Simulation summary

formula; symmetry; theory; remark; formation energy from the elements [eV/atom]; experiment
brannerite-type cadmium metavanadate; #12; GGA-PBE; doubtful: it includes the strain energy of another functional's geometry; -2.07; -
Mn₂Si₅; #123; MACE-MPA-0 (machine-learned potential); -; -0.22; -
PbSi₄; #160; PET-OMat-S (machine-learned potential); -; 0.28; -
15R-SiC; R3m; PW91; doubtful: it includes the strain energy of another functional's geometry; -0.28; formation enthalpy = -65.6 kJ/mol, or -0.34 eV/atom (15R, 298 K)
WSe3; P4/nmm; GGA-PBE; -; 0.21; -
scandium monogermanide; #63; PET-OMat-S (machine-learned potential); -; -0.83; -
ordered YTe₀.₅Se₀.₅; #166; GGA-PBEsol; -; -1.63; -
Ba₂TiPbO₆; #123; GGA-PBE; -; -2.35; -
Mg₂NF; #164; r²SCAN; -; -1.78; -
Sc3In2GaN6; R3; PET-OMAD-S (machine-learned potential); -; -0.98; -
VSn₂NbSe₈; #10; PET-OMat-S (machine-learned potential); doubtful: it includes the strain energy of another functional's geometry; -0.47; -
Pt₂TiSi; #26; PET-OMAD-S (machine-learned potential); -; -0.86; -
SbGaPAs; R3m; PET-OMAD-S (machine-learned potential); -; 0.05; -
iridarsenite (iridium diarsenide); #14; revTPSS; doubtful: it includes the strain energy of another functional's geometry; -0.45; -
RuFe; #221; GGA-PBEsol; doubtful: it includes the strain energy of another functional's geometry; 0.23; -
HfNb₃N₄; #221; GGA-PBEsol; -; -1.34; -